Calculated properties

Crystal; System; Method; Remark; Ni 2p3/2 CLS relative to the substrate component [eV]; Initial-state contribution to the Ni 2p3/2 core-level shift relative to the substrate peak [eV]; Final-state relaxation term in BE(Ni 2p3/2) − BE(substrate Ni 2p3/2) [eV]
bare NiSi(010), in the setting Pnma, whose b is the shortest axis; "surface Ni atom (bonded to 4 Si, and to C of the adsorbate; 0.2 Å above the adsorbate-free surface's top heavy atom) beside reacted Cr(CO)6 (split into C5CrO5 (on Ni and Si) and CO (on Ni)), coverage 0.89 per nm²"; r2SCAN ΔSCF on r2SCAN+rVV10 geometries; "its lab check passed, but had no case like this; the thin slab distorts; the surface is metastable, as it has a lower form; other products may be lower"; 0.01; 0.01; 0.00